First-principles data

* substrate-free Hf0.5Zr0.5O2 film with a thickness of 5 cation layers, cut parallel to the (111) plane of the polar Pca21 crystal, polar axis c, Hf and Zr in alternate planes, with 4 × (O replaced by NH) on each face per 45 Å² cell: r2SCAN on r2SCAN+rVV10 geometries (remark: not checked against measurements; sensitive to the arrangement of H) vacuum level on the side the polarization points toward minus that on the opposite side -1.72 eV